Simulation summary

Formula, Space group, Case, Functional, Remark, Result
gas-phase reaction Zn(C2H5)2 → ZnH(C2H5) + C2H4, -, -, PBE0-D3(BJ), the same calculation in ωB97M-V missed its lab check, ΔH_rxn at 298 K 115.1 kJ/mol; reaction entropy at 298 K and 1 bar 140 J/(mol K)
amorphous indium gallium oxide with an atomic In:Ga ratio of 3:1, -, "Ga atom (bonded to 5 O; to 6 O without the defect; 2.17 Å from the defect) at an O vacancy holding one H (charge +1; as H on metal; the missing O was bonded to 3 In and 1 Ga; nearest metals In at 2.1 Å, Ga at 2.2 Å, In at 2.2 Å, In at 2.5 Å and In at 3.4 Å)", r2SCAN, "not checked against measurements; a learned potential made the glass; without the cell's charged background, about 0.2 eV higher per unit of positive charge; with the core hole its sign may differ", Ga 1s BE shift (initial state only) vs. mean Ga BE of the defect-free film 0.00 eV; change in the atom's initial-state Ga 1s binding energy on introducing the defect 0.52 eV
2H-AlN, -, "Ti–Zn defect pair (Ti(Al)–Zn(Al)), charge +1, spin 1/2, about Cs symmetry, nucleus: N with 4 Al at 1.89 to 1.90 Å, 2.93 Å from the atom with the most spin", DD-PBE0 on HSE06 geometries, -, a_iso(¹⁴N) 2.72 MHz; ¹⁴N dipolar HFCC A_dip (A∥ = A_iso + 2A_dip) 2.75 MHz; ¹⁴N NQCC 0.34 MHz; Voronoi atomic spin population ρ 0.049 electrons
ZrB₂, P6/mmm, "vacancy-mediated Re diffusion, replacing zirconium, with a zirconium-site vacancy as its partner", RPBE on r²SCAN geometries, not checked against measurements; may not be converged with the cell's size, solute–vacancy binding energy (positive = attractive) 0.80 eV
W, Im3̄m, "ordered alloy with Au on 1 of 16 W sites, W₁₅Au cell in Pm-3m, no net charge, uniaxial-stress tension in [100], other stress components zero", RPBE, not checked against measurements; the functionals may not fail in the same way; earlier instabilities weren't tested, ideal strength in tension (first peak of the true stress vs. strain curve) 18.6 GPa; ε_eng at peak tensile stress 15 %; solute-induced relative change in the host's ideal strength in tension -32.1 %
ZrC, Fm3̄m, "dissolved Au, rich limits from the elemental reference phases or the onset of spontaneous vacancy formation, neglecting secondary compound phases", PBEsol on r²SCAN geometries, the same calculation in r2SCAN missed its lab check; this route is in doubt, "equilibrium activation energy for diffusion by the Zr vacancy mechanism, relative to its most stable site (Zr-rich limit) 12.44 eV; equilibrium E_a for Zr-vacancy-assisted diffusion from the ground-state site, C-rich 9.54 eV"
intragranular diffusion of Mn in bulk Cu, -, -, rev-vdW-DF2, the same calculation in r2SCAN missed its lab check, substitutional manganese energy relative to the most stable manganese state there 0.00 eV; energy of the Mn–vacancy complex on Cu sites above the most stable Mn configuration there 1.11 eV
IrSi, Pnma, "Y migration by the vacancy mechanism, on Ir's site, paired with a vacancy of Ir, axes b < a < c", r2SCAN, "this method missed its lab check; the whole cell distorts, so it may depend on the cell's size; an upper bound", extrinsic diffusion activation energy (fixed vacancy concentration) 1.66 eV
clean Mo(110) + 14.3 H/nm², -, "recoil ejection of MoH from the surface, MoH kicked as a unit along the outward surface normal, shared ligands included, 10 Mo-Mo, 2 Mo-H and 2 H-Mo surface bonds, Mo 1.08 Å below the topmost atom, 0.84 nm² supercell, T = 0 K, one 8.426 eV recoil trajectory, fragment taken as the kicked atoms with whatever ligands clung to them, less any lost", r²SCAN molecular dynamics, -, "perpendicular kinetic energy of the ejecting fragment, t = 144.26 fs 0.68 eV; perpendicular kinetic energy of the ejecting fragment, t = 194.8 fs 0.38 eV"
bare (001) surface of monoclinic HfO₂, -, "surface Hf atom (bonded to 4 O, and to N of the adsorbate; 0.8 Å below the adsorbate-free surface's top heavy atom) beside reacted SiMe3(NHSiMe3) (split into C3H10NSi (on Hf) and C3H9Si (on O)), adsorbed at a surface density of 0.95 × 10¹⁴ per cm²", PBEsol ΔSCF on r²SCAN+rVV10 geometries, "its lab check passed, but had no case like this; the surface is metastable, as it has a lower form; its calibration, in a metal, may not carry over; other products may be lower; less sure for a transition metal in a compound", BE(Hf 4f7/2) relative to E_vac of the surface prior to adsorption (single-line experimental calibration) 21.74 eV
F⁻ attack on SiF₃-C(SiH₃)₃ (a cluster representing SiC or SiCO) with Si–C cleavage in water, -, "with 3 extra explicit water molecules and 1 M etchant, via an associative route", ωB97M-V/C-PCM//B3LYP-D4, this method missed its lab check, "complexation free energy at 25 °C (reactant complex minus separated reactants) 46.0 kJ/mol; ΔG(INT1, adduct) at 25 °C relative to separated reactants -22.7 kJ/mol; ΔG(separated reactants → transition state 2) for forming the Si–O bond at 25 °C -8.8 kJ/mol; ΔG of the second intermediate vs. separated reactants (adduct, 25 °C) -15.4 kJ/mol; Gibbs free energy of intermediate 3 (bond cleaved, new group on the central atom) relative to the separated reactants at 25 °C 57.1 kJ/mol; Gibbs free energy of the fourth transition state (3 H transfers) relative to the separated reactants at 25 °C 61.9 kJ/mol"
"H₂S/zb-ZnS(110) (one molecule per top-layer Zn, 1/3 dissociated into SH and H)", -, "band of the S-H stretch of weakly hydrogen-bonded SH2 bonded to Zn (the 2nd highest in wavenumber of 3 such; one mode per cell) at the reacting site before the step S-H* + SiMe3(NMe2) → S-SiMe3* + HNMe2, lateral cell size 1.2 nm²", PBEsol, not checked against measurements, absolute IR intensity A per cell (E-field perpendicular to the surface) 30 km/mol
the fourth transition state in the aqueous cleavage of the B-O bond of B(OH)2-OSi(OH)3 (a cluster model of borosilicate glass) by water, -, "6 further explicit waters, in pure water, associative path; at this point: B-O breaks", ωB97M-V/SMD//B3LYP-D4, -, Wiberg bond index (WBI) for the B-O bond to the departing group 0.34; IAO net charge q(B) of the central atom 0.92 e; leaving-oxygen IAO charge -0.82 e
RuSi, Pm3̄m, "shear plane (110), shear direction [001], isotropic tension held at 2 GPa, remaining stresses relaxed, with the hydrostatically expanded crystal as the stress and strain reference", r2SCAN, past the first instability in r2SCAN, ΔV/V_0 at shear strain γ = 35% 7.5 %
amorphous indium zinc oxide with an atomic In:Zn ratio of 2:1, -, "O atom (bonded to 2 In and 2 Zn; 3.17 Å from the defect) at interstitial H (charge -1; as a hydroxyl; nearest metals Zn at 2.4 Å, Zn at 2.5 Å, Zn at 2.5 Å, Zn at 2.6 Å and In at 3.0 Å)", r2SCAN, "such values missed their lab check; a learned potential made the glass; it may ionize in a larger cell; metals trap two of the electrons, and in HSE06 such forms are almost never as stable as charge +1", ¹⁷O NMR quadrupolar coupling parameter C_Q 1.98 MHz; quadrupole asymmetry parameter η 0.57
an O dangling bond (backed by two Hf) near the interface of amorphous HfO2 on monolayer MoS2, -, "1.5 Å into the amorphous HfO2 from interface 2, total charge 0, reaction: O-H + H′2 → O-H′ + HH′", r²SCAN+rVV10 + transition-state theory with a kT/h prefactor, one path at one site in one model; may include a change elsewhere in the stack; not checked against measurements, log10 of the ZPE-corrected forward rate constant in s⁻¹ at 125 °C -10.2; log10 of the ZPE-corrected forward rate constant in s⁻¹ at 400 °C -0.5; log10 of the ZPE-corrected reverse rate constant in s⁻¹ at 125 °C -6.3; log10 of the ZPE-corrected reverse rate constant in s⁻¹ at 400 °C 1.8
AlH(CH3)2 adsorbed on Al-terminated γ-TiAl(110) precovered with 3.7 CH3CH(CH3)O per nm², -, simulation cell of 1.37 nm² in the surface plane, optB88-vdW//rev-vdW-DF2, the same calculation in rev-vdW-DF2 missed its lab check on clean surfaces; an adsorbed state may be short-lived; the search may have missed a lower arrangement of the layer, E_ads (negative if bound) -1.58 eV
carbon-doped AlSb (F-43m) with a dopant concentration of 5.4×10²⁰ atoms/cm³ (3.12% of the antimony replaced), -, "neutral dopants in a periodic supercell, lattice constants fixed at the undoped r2SCAN+rVV10 values, without SOC", HSE06 on r²SCAN geometries, this method missed its lab check, hole optical mass from rigid-band filling of the pure host to the same carrier concentration 0.413 m_e; unscreened intraband plasma energy ħω_p of the dopant-free host with the Fermi level rigidly shifted to the same hole density 1.34 eV
the reaction Si2H6* → 2 SiH3* on Si-terminated NbSi2(10-12) precovered with 3.9 N(CH3)2 per nm², -, 1.53 nm² cell, rev-vdW-DF2, "this method missed its lab check on clean surfaces' barriers; the layer rearranges into a higher form than its reference, and a lower one may exist; an earlier saddle may be higher; the clean surface's value is doubtful", "transition-state energy relative to that on the clean surface, both referenced to the gas phase 0.57 eV"
beta-Ga₂O₃, -, "Ga-site Sr (Sr(Ga)), Ga site surrounded by 6 O atoms averaging 2.00 Å away, m_tot(q = 0) = 1 μB, m_tot(q = -1) = 0 μB", DD-r²SCAN + one-dimensional multiphonon theory with HSE06 coupling, "the same atoms are lower as another defect; the host also self-traps holes; from an extrapolated curve; near or past the s-wave limit, so it only shows fast capture; such values missed their lab check badly, and real capture can be far faster", "hole capture cross-section σ_p at 300 K via direct multiphonon emission, defect charge q = -1 before capture 3.2e-14 cm²"
reaction Ir(EtCp)(cod)(g) + 26/5 N2H4(g) → Ir(s) + 52/5 HCN(g) + 13/2 H2(g) + 23/5 CH4(g), -, "cod: 1,5-cyclooctadiene", ωB97M(2) with measured sublimation enthalpies, the same calculation in ωB97M-V missed its lab check, ΔH_rxn(298 K) 4.98 eV
"aqueous conversion of [Co(NO3)2(H2O)4]⁺ (octahedral, singlet, ligand bound by 2 O) to [Co(NO3)2(H2O)3]⁺ (octahedral, singlet, ligand bound by 3 O)", -, "balanced by liquid water; ligand, in any protonation state: nitrate", LC-ωPBE-D3(BJ)/SMD//B3LYP-D4 with no outer waters, not checked against measurements, standard ΔG at 25 °C 7.4 kJ/mol
monoclinic HfO₂(001) film on an amorphous SiO₂ substrate, -, "O vacancy (charge +2; 6.2 Å into the amorphous SiO2 from the interface; nearest its centre are O at 2.1 Å, O at 2.1 Å and O at 2.2 Å) in a stack", PBEsol on HSE06 geometries, atoms' shifts narrowly missed their lab check; one small model of the interface; includes a wider rearrangement of the stack; not converged with the cell's size, initial-state O 1s core-level shift (CLS) in binding energy due to the defect for a single atom at 2.1 Å from its centre (lower in value of 2 inequivalent sites there) 0.40 eV; defect-induced O 1s XPS binding energy shift in the initial-state approximation for the one atom of the higher-valued of 2 types located 2.1 Å from the center of the defect 1.35 eV; defect-induced initial-state ΔE_B(O 1s) for one atom at a distance of 2.2 Å from the defect center 0.53 eV; initial-state Si 2p core-level shift (CLS) in binding energy due to the defect for a single atom at 2.3 Å from its centre (lower in value of 2 inequivalent sites there) 0.61 eV; defect-induced Si 2p XPS binding energy shift in the initial-state approximation for the one atom of the higher-valued of 2 types located 2.3 Å from the center of the defect 1.78 eV; defect-induced initial-state ΔE_B(O 1s) for one atom at a distance of 2.4 Å from the defect center 1.26 eV
"Si0.5Ge0.5(100), with OH on each dimer's Si and H on its Ge, on alternate sides of the row", -, "etch step (*GeH)(*Si)2Si(OH) + HF(g) + H2O(g) → (*GeH)(*Si)SiF(OH) + *SiH + H2O(g) (HF breaking the Si-Si back bond, with H2O as the proton's relay), at the Si that starts bonded to O at 1.66, Si at 2.35, Si at 2.36 and Ge at 2.47 Å, whose 2.35 Å bond breaks, 1.22 nm² cell", r²SCAN+rVV10, not checked against measurements; one random arrangement of the alloy, total binding energy of the two coadsorbed reactants relative to the free molecules and surface (negative if bound) -1.34 eV; reaction energy from separated reactants to separated products at the most favorable site found -1.04 eV
Ta₂C, P3̄m1, "B interstitial (Bᵢ), preferred site, B from B₂H₆ with H₂ evolution", RPBE on rescaled r²SCAN geometries, not checked against measurements, solution energy E_sol excluding zero-point energy 0.25 eV; energy of solution corrected for zero-point vibrations using r2SCAN frequencies -0.05 eV
the aqueous cleavage of the Ge-O bond of Ge(OH)F2-OSiH3 (a cluster model of SiGe's oxide) by HF, -, "3 further explicit waters, etchant at 1 mol/L, associative path", ωB97M-V/C-PCM//B3LYP-D4, "this method missed its lab check; another path, with a much lower barrier, may be taken instead", Gibbs energy of activation at 25 °C taken as the largest increase from the reactants or any preceding minimum 38.7 kJ/mol; per-bond log10 TST rate (rate in s⁻¹) for 1 M etchant at T = 25 °C 6.0
single Co adatom on Ru(0001) with 0.25 ML Zn substituted into the top layer, -, -, PBEsol, the same calculation in r2SCAN+rVV10 missed its lab check on metal adatoms; the added element's arrangement is assumed, "adatom adsorption energy, E_ads = E(slab+atom) − E(slab) − E(atom) -4.901 eV"
"the aqueous conversion of [YBr(H2O)7]²⁺ (square antiprismatic, singlet) to [YBr(H2O)6]²⁺ (capped octahedral, singlet)", -, balanced by liquid water, r²SCAN-D4/SMD//B3LYP-D4 with no outer waters, not checked against measurements, standard ΔG at 25 °C 13.5 kJ/mol
amorphous gallium zinc oxide with an atomic Ga:Zn ratio of 2:1, -, "O atom (bonded to 3 Ga; 3.88 Å from the defect) at interstitial H (charge +1; as a hydroxyl; nearest metals Ga at 2.5 Å, Zn at 2.6 Å, Ga at 3.2 Å, Zn at 3.3 Å and Ga at 3.3 Å)", LAK on r²SCAN geometries, such values missed their lab check; a learned potential made the glass; includes a lasting rearrangement of the glass, ¹⁷O NMR quadrupolar coupling parameter C_Q 5.51 MHz
wurtzite GaN, -, "Be–Mn defect pair (Be(Ga)–Mn(Ga)), ground-state configuration in each charge state", r2SCAN, not checked against measurements, "lowest principal elastic dipole moment at charge 0 (positive sign: defect expands the lattice) -12.0 eV; intermediate eigenvalue of the elastic dipole tensor in charge state 0 (positive for lattice expansion) -10.4 eV; highest principal component of the elastic dipole tensor, P_max (charge state 0, positive for expansion of the host) -5.6 eV"
Ru₂Al₃, I4/mmm, "antisite disorder, S = 0.50, where S = 1 is full order and S = 0 a random alloy, magnetic moments started ferromagnetic", LDA on PBEsol geometries, "a cell changed shape, which a film might not allow; relaxed without spin", "g(E_F), electronic density of states per atom at the Fermi level 0.50 states/(eV atom); energy per atom relative to the perfect crystal 0.272 eV atom⁻¹"
"SiO₂(101) (α-cristobalite, 4.9 single silanols/nm²)", -, "band of the bend of CH bonded to two C and Hf (mixed with the C-C stretch of CH bonded to two C and Hf; the 3rd highest in wavenumber of 5 such; 8 modes per cell) at the reacting site after the step O-Hf(C5H5)2Cl* + H2O → O-Hf(C5H5)2(OH)* + HCl (earlier: HfCp2Cl2 binds at O-H and loses Cl as HCl), lateral cell size 1.6 nm²", rev-vdW-DF2, not checked against measurements; the product may have lower forms, absolute IR intensity A per cell (E-field perpendicular to the surface) 53 km/mol